Simulation summary

amorphous Al<sub>2</sub>O<sub>3</sub> with 7.2 OH per 100 Å² of surface, MoCl5 adsorbed on a full inhibitor layer of ethanol (bound by EtOH + OH* → C2H5O* + H2O; 5.4 per nm²), less one molecule per cell,, supercell area of 1.11 nm² by transition-state theory on r2SCAN+rVV10 (remark: not checked against measurements; one patch of a glass that a learned potential made; the slab has a lower form; with estimated vibrations) => Arrhenius parameter E<sub>a</sub> of molecular desorption at 400 °C 0.84 eV, log₁₀ of the Arrhenius prefactor for desorption of the intact molecule, in s⁻¹, at 400 °C 19.4, log10 k<sub>des</sub> (k<sub>des</sub> in s⁻¹) for desorption of the intact molecule at 250 °C 11.3, log10 k<sub>des</sub> (k<sub>des</sub> in s⁻¹) for desorption of the intact molecule at 400 °C 13.1
a-Si<sub>3</sub>N<sub>4</sub> surface bearing 4.3 NH<sub>2</sub> groups and 4.3 NH groups per nm², RuO4 adsorbed on a full inhibitor layer of trichloro(propyl)silane (bound by Si(nPr)Cl3 + H* → SiC3H7Cl2* + HCl; 2.6 per nm²), less one molecule per cell,, supercell area of 1.16 nm² by transition-state theory on optB88-vdW//r2SCAN+rVV10 (remark: not checked against measurements; one patch of a glass that a learned potential made; the slab has a lower form; with estimated vibrations) => Arrhenius parameter E<sub>a</sub> of molecular desorption at 250 °C 0.50 eV, log10 k<sub>des</sub> (k<sub>des</sub> in s⁻¹) for desorption of the intact molecule at 150 °C 9.4, log10 k<sub>des</sub> (k<sub>des</sub> in s⁻¹) for desorption of the intact molecule at 250 °C 10.5, log10 k<sub>des</sub> (k<sub>des</sub> in s⁻¹) for desorption of the intact molecule at 350 °C 11.3